DFT results

Compound; Space group; System; Functional; Remark; Result
Ta3WAs4; P-1, No. 2; -; BLYP; doubtful: it includes the strain energy of another functional's geometry; energy relative to the Cc order 4.045 meV/atom
Sn5C4O; Immm, No. 71; biaxial ε_∥ = -1.5%, (001) plane; r²SCAN; -; volume 13.6 Å³ per atom
CoAg2PdIn2; P3m1, No. 156; -; PET-OMat-S (machine-learned potential); -; bulk modulus 97 GPa
Ca2CrP3; P-1, No. 2; biaxial ε_∥ = -3%, (001) plane; PBEsol+DMFT; -; "largest lasting moment of a d shell in the paramagnet 0.520 μB; largest instantaneous moment of a d shell 2.020 μB; mass enhancement of the quasiparticles 1.365"